At the transition-state theory on RPBE-D3(0) on r2SCAN+rVV10 geometries level, a lone F atom on free-standing monolayer h-BN with one B vacancy whose 3 bordering atoms are exchanged for O (remark: not checked against measurements; bonds of the sheet break open; rough, by a factor of ten or more; no tunnelling) shows a log10 k (k in s⁻¹) for crossing the sheet's penetration barrier at 25 °C, starting from the landing site of -15.8 and a log10 k (k in s⁻¹) for crossing the sheet's penetration barrier at 400 °C, starting from the landing site of 0.0.
At the transition-state theory on HSE06-D3(BJ) on r2SCAN+rVV10 geometries level, one P atom on free-standing monolayer 1H-WSe2 with two Se vacancies, one in each face and as close as they can be (remark: not checked against measurements; bonds of the sheet break open; only between two bound sites, not for getting free; leaving the opening costs more; rough, by a factor of ten or more; no tunnelling) shows a log10 k (k in s⁻¹) for crossing the sheet's penetration barrier at 25 °C, starting from the landing site of -7.9 and a log10 k (k in s⁻¹) for crossing the sheet's penetration barrier at 400 °C, starting from the landing site of 3.6.
According to transition-state theory on rev-vdW-DF2 on r2SCAN+rVV10 geometries, one Ar atom on free-standing graphene with a divacancy rebuilt as three pentagons and three heptagons (remark: not checked against measurements; bonds of the sheet break open; the path crosses beside the opening; rough, by a factor of ten or more; no tunnelling) has a per-pore rate of crossing the membrane barrier as log₁₀(r/s⁻¹), from the free gas at 25 °C and 1 bar of -332.5 and a per-pore rate of crossing the membrane barrier as log₁₀(r/s⁻¹), from the free gas at 400 °C and 1 bar of -144.3.